Calculated properties

- amorphous In-Ga-Zn oxide (In:Ga:Zn = 3:1:1), O atom (bonded to 2 In, 1 Ga and 1 Zn at 1.87 to 2.40 Å), defect-free, quenched sample 1: HSE06 on r2SCAN geometries (remark: such values missed their lab check; a learned potential made the glass) NQCC C_Q for ¹⁷O -3.15 MHz
- amorphous 1:3:2 indium-gallium-zinc oxide, O atom (bonded to 1 In and 2 Ga at 1.81 to 2.09 Å), non-defective cell, melt-quench realization 4: LAK on r2SCAN geometries (remark: such values missed their lab check; a learned potential made the glass) NQCC C_Q for ¹⁷O 5.54 MHz
- amorphous 4:1:1 indium-gallium-zinc oxide, O atom (bonded to 1 In and 3 Zn; 3.38 Å from the defect) at an O vacancy holding one H (charge -1; as H on metal; the missing O was bonded to 1 In and 2 Ga; nearest metals Zn at 1.7 Å, In at 1.8 Å, In at 2.3 Å, In at 2.4 Å and Ga at 3.5 Å): r2SCAN (remark: such values missed their lab check; a learned potential made the glass; metals trap two of the electrons, and in HSE06 such forms are almost never as stable as charge +1) NQCC C_Q for ¹⁷O 1.21 MHz, electric-field-gradient (EFG) asymmetry η 0.86
- glassy InGaZnO4, O atom (bonded to 1 In, 1 Ga and 2 Zn; 3.91 Å from the defect) at interstitial H (charge -1; as a hydroxyl; nearest metals Ga at 2.4 Å, Ga at 2.5 Å, Ga at 2.7 Å, In at 2.8 Å and Ga at 2.9 Å): r2SCAN (remark: such values missed their lab check; a learned potential made the glass; it may ionize in a larger cell; metals trap two of the electrons, and in HSE06 such forms are almost never as stable as charge +1) NQCC C_Q for ¹⁷O -2.79 MHz, electric-field-gradient (EFG) asymmetry η 0.87
- amorphous 1:2:1 indium-gallium-zinc oxide, O atom (bonded to 3 Ga at 1.84 to 1.92 Å), non-defective cell, melt-quench realization 2: r2SCAN with semicore states (remark: such values missed their lab check; a learned potential made the glass) NQCC C_Q for ¹⁷O 4.30 MHz
- amorphous 2:1:1 indium-gallium-zinc oxide, O atom (bonded to 3 In at 2.01 to 2.13 Å), non-defective cell, melt-quench realization 7: HSE06 on r2SCAN geometries (remark: such values missed their lab check; a learned potential made the glass) NQCC C_Q for ¹⁷O 4.96 MHz
- amorphous In-Zn oxide (In:Zn = 1:1), O atom (bonded to 1 In and 3 Zn; 3.66 Å from the defect) at an O vacancy (charge 0; the missing O was bonded to 1 In and 3 Zn; nearest metals Zn at 1.4 Å, Zn at 1.8 Å, Zn at 1.9 Å, In at 2.3 Å and Zn at 3.0 Å): r2SCAN (remark: such values missed their lab check; a learned potential made the glass; the sign means little, as η is near 1) NQCC C_Q for ¹⁷O 3.05 MHz, electric-field-gradient (EFG) asymmetry η 0.90
- amorphous In-Ga oxide (In:Ga = 3:1), O atom (bonded to 3 In; 1.91 Å from the defect) at an O vacancy holding two H (charge +2; as one H on metal and a hydroxyl; the missing O was bonded to 3 In; nearest metals In at 1.8 Å, In at 2.2 Å, In at 2.3 Å, In at 3.7 Å and In at 3.7 Å): r2SCAN (remark: such values missed their lab check; a learned potential made the glass) NQCC C_Q for ¹⁷O 4.90 MHz, electric-field-gradient (EFG) asymmetry η 0.23
- amorphous 2:2:1 indium-gallium-zinc oxide, O atom (bonded to 2 In and 1 Ga; 2.47 Å from the defect) at interstitial H (charge -1; as a hydroxyl; nearest metals Ga at 2.7 Å, In at 2.7 Å, In at 2.8 Å, In at 2.9 Å and In at 3.1 Å): HSE06 on r2SCAN geometries (remark: such values missed their lab check; a learned potential made the glass; metals trap two of the electrons, and in HSE06 such forms are almost never as stable as charge +1) NQCC C_Q for ¹⁷O 5.63 MHz
- amorphous In-Ga-Zn oxide (In:Ga:Zn = 3:1:2), O atom (bonded to 1 In, 1 Ga and 2 Zn; 2.76 Å from the defect) at an O vacancy holding one H (charge +1; as H on metal; the missing O was bonded to 2 In and 2 Zn; nearest metals Zn at 1.8 Å, In at 2.1 Å, In at 2.5 Å, Zn at 2.6 Å and In at 3.1 Å): r2SCAN (remark: such values missed their lab check; a learned potential made the glass) NQCC C_Q for ¹⁷O -2.76 MHz, electric-field-gradient (EFG) asymmetry η 0.81
- non-crystalline Ga-Zn oxide of metal composition Ga:Zn = 5:1, O atom (bonded to 3 Ga; 3.35 Å from the defect) at an O vacancy (charge +2; the missing O was bonded to 1 Ga and 2 Zn; nearest metals Ga at 2.3 Å, Zn at 2.9 Å, Ga at 2.9 Å, Zn at 2.9 Å and Ga at 3.3 Å): r2SCAN (remark: such values missed their lab check; a learned potential made the glass) NQCC C_Q for ¹⁷O 5.72 MHz, electric-field-gradient (EFG) asymmetry η 0.78
- amorphous 1:1:2 indium-gallium-zinc oxide, O atom (bonded to 1 In and 2 Zn; 3.68 Å from the defect) at an O vacancy (charge 0; the missing O was bonded to 1 Ga and 2 Zn; nearest metals Ga at 1.5 Å, Zn at 1.6 Å, Zn at 2.0 Å, Zn at 3.5 Å and Zn at 3.6 Å): HSE06 on r2SCAN geometries (remark: such values missed their lab check; a learned potential made the glass) NQCC C_Q for ¹⁷O 2.70 MHz
- amorphous 1:1:4 indium-gallium-zinc oxide, O atom (bonded to 1 In and 3 Zn at 1.90 to 2.33 Å), non-defective cell, melt-quench realization 3: r2SCAN (remark: such values missed their lab check; a learned potential made the glass) NQCC C_Q for ¹⁷O -0.97 MHz, electric-field-gradient (EFG) asymmetry η 0.59
- amorphous In-Ga-Zn oxide (In:Ga:Zn = 2:3:1), O atom (bonded to 2 In and 1 Ga at 1.82 to 2.10 Å), defect-free, quenched sample 1: r2SCAN (remark: such values missed their lab check; a learned potential made the glass) NQCC C_Q for ¹⁷O 5.38 MHz, electric-field-gradient (EFG) asymmetry η 0.57
- non-crystalline In-Zn oxide of metal composition In:Zn = 1:3, O atom (bonded to 2 In and 2 Zn; 3.28 Å from the defect) at an O vacancy (charge 0; the missing O was bonded to 1 In and 3 Zn; nearest metals Zn at 1.7 Å, Zn at 1.9 Å, In at 2.2 Å, Zn at 2.4 Å and Zn at 3.1 Å): r2SCAN (remark: such values missed their lab check; a learned potential made the glass; it may ionize in a larger cell) NQCC C_Q for ¹⁷O 2.29 MHz, electric-field-gradient (EFG) asymmetry η 0.65
- amorphous 1:4:1 indium-gallium-zinc oxide, O atom (bonded to 1 In and 2 Ga; 2.95 Å from the defect) at interstitial H (charge -1; as H on metal; nearest metals Ga at 1.6 Å, Ga at 2.9 Å, Ga at 3.1 Å, In at 3.2 Å and In at 3.2 Å): HSE06 on r2SCAN geometries (remark: such values missed their lab check; a learned potential made the glass; usually not the lowest form at this charge; includes a lasting rearrangement of the glass) NQCC C_Q for ¹⁷O 6.40 MHz
- amorphous 1:3:6 indium-gallium-zinc oxide, O atom (bonded to 1 Ga and 3 Zn at 1.86 to 2.27 Å), non-defective cell, melt-quench realization 2: HSE06 on r2SCAN geometries (remark: such values missed their lab check; a learned potential made the glass) NQCC C_Q for ¹⁷O 2.57 MHz
- amorphous 5:1:3 indium-gallium-zinc oxide, O atom (bonded to 2 In and 1 Zn; to 1 In and 2 Zn without the defect; 2.71 Å from the defect) at an O vacancy holding two H (charge 0; as two H on metals; the missing O was bonded to 3 In and 1 Zn; nearest metals In at 2.0 Å, In at 2.5 Å, Zn at 2.5 Å, In at 2.7 Å and In at 2.8 Å): LAK on r2SCAN geometries (remark: such values missed their lab check; a learned potential made the glass; includes a lasting rearrangement of the glass) NQCC C_Q for ¹⁷O 4.28 MHz
- amorphous 4:2:3 indium-gallium-zinc oxide, O atom (bonded to 1 In and 1 Ga; to 2 In and 1 Ga without the defect; 2.72 Å from the defect) at interstitial H (charge -1; as H on metal; nearest metals In at 1.7 Å, In at 2.1 Å, Zn at 2.9 Å, Ga at 3.0 Å and In at 3.1 Å): HSE06 on r2SCAN geometries (remark: such values missed their lab check; a learned potential made the glass; usually not the lowest form at this charge) NQCC C_Q for ¹⁷O 4.36 MHz
- non-crystalline In-Zn oxide of metal composition In:Zn = 5:1, O atom (bonded to 3 In and 1 Zn; 2.88 Å from the defect) at an O vacancy (charge 0; the missing O was bonded to 4 In; nearest metals In at 1.8 Å, In at 2.0 Å, In at 2.8 Å, In at 2.8 Å and In at 3.7 Å): HSE06 on r2SCAN geometries (remark: such values missed their lab check; a learned potential made the glass; the structure isn't a minimum in HSE06; it may ionize in a larger cell; includes a lasting rearrangement of the glass) NQCC C_Q for ¹⁷O 5.44 MHz
- amorphous 10:1:1 indium-gallium-zinc oxide, O atom (bonded to 3 In and 1 Zn; 3.47 Å from the defect) at interstitial H (charge -1; as H on metal; nearest metals In at 1.9 Å, In at 2.2 Å, In at 2.6 Å, In at 3.2 Å and In at 3.3 Å): LAK on r2SCAN geometries (remark: such values missed their lab check; a learned potential made the glass; usually not the lowest form at this charge) NQCC C_Q for ¹⁷O 2.94 MHz
- amorphous 2:1:2 indium-gallium-zinc oxide, O atom (bonded to 3 In; 3.49 Å from the defect) at an O vacancy holding two H (charge +2; as one H on metal and a hydroxyl; the missing O was bonded to 1 In, 1 Ga and 2 Zn; nearest metals Zn at 1.8 Å, Zn at 2.0 Å, Ga at 2.2 Å, In at 2.9 Å and Zn at 3.3 Å): LAK on r2SCAN geometries (remark: such values missed their lab check; a learned potential made the glass) NQCC C_Q for ¹⁷O 3.68 MHz
- glassy Ga2O3, O atom (bonded to 3 Ga; 3.87 Å from the defect) at interstitial H (charge +1; as a hydroxyl; nearest metals Ga at 2.5 Å, Ga at 2.6 Å, Ga at 2.6 Å, Ga at 3.2 Å and Ga at 3.3 Å): r2SCAN (remark: such values missed their lab check; a learned potential made the glass) NQCC C_Q for ¹⁷O 4.34 MHz, electric-field-gradient (EFG) asymmetry η 0.34
- amorphous In-Ga-Zn oxide (In:Ga:Zn = 3:2:1), O atom (bonded to 2 In and 2 Ga; 3.22 Å from the defect) at an O vacancy (charge 0; the missing O was bonded to 2 In and 1 Ga; nearest metals In at 1.8 Å, In at 2.3 Å, Ga at 2.6 Å, Ga at 3.0 Å and Ga at 3.3 Å): HSE06 on r2SCAN geometries (remark: such values missed their lab check; a learned potential made the glass; it may ionize in a larger cell) NQCC C_Q for ¹⁷O -2.87 MHz